DFT results

Task: estimate the PET-OMAD-S (machine-learned potential) result for ordered LiMg0.5Hg0.5Sb (P-4m2).
Answer: V/N 24.1 Å^3/atom

Q: What does r²SCAN+D3(BJ) give for Ga2MgSe4 (P-42m)?
A: The V/N is 24.9 Å^3/atom.

Q: What does r²SCAN-L give for AlTa2W (P42/mmc)?
A: The V/N is 16.7 Å^3/atom.

Task: estimate the PET-OMat-S (machine-learned potential) result for OsNaCsO4 (I-4).
Answer: V/N 24.6 Å^3/atom

Q: What does r2SCAN meta-GGA give for Fe2AlSi (P4/mmm) (-1.2% biaxial strain in the (100) plane)?
A: The V/N is 10.6 Å^3/atom.

Q: What does r²SCAN+rVV10 give for Ti5S2Se6Te2 (P3m1)?
A: The V/N is 22.6 Å^3/atom.

Q: What does HISS give for AuCu2Zn (P4/mmm)?
A: The V/N is 13.9 Å^3/atom.

Task: estimate the GFN1-xTB (tight binding) result for Al2GaBP4 (P3m1).
Answer: V/N 19.4 Å^3/atom

Task: estimate the DFT (PBEsol) result for CrGeSTe (R-3m).
Answer: V/N 20.2 Å^3/atom

Task: estimate the HISS result for Cd5HgS4Te2 (R3).
Answer: V/N 28.1 Å^3/atom

Task: estimate the DFT (PBEsol) result for PdNaCsH2 (R3m).
Answer: V/N 24.8 Å^3/atom

Q: What does mBEEF give for WAlYO6 (P312)?
A: The V/N is 11.8 Å^3/atom.

Task: estimate the r²SCAN+SOC result for YCd5 (F-43m).
Answer: V/N 23.1 Å^3/atom

Q: What does vdW-DF3-opt2 give for WTa2S5Te (P3m1)?
A: The V/N is 19.6 Å^3/atom.

Q: What does DFT (PBEsol) give for BaPbS2 (Pm)?
A: The V/N is 29.5 Å^3/atom.

Task: estimate the HSE06 hybrid DFT result for NiIrW2 (Pmmm).
Answer: V/N 14.0 Å^3/atom